Simulation summary

Calculations on orthorhombic SrInPb [No. 62] with MACE-MPA-0 (machine-learned potential) yield a bulk modulus K of 28 GPa.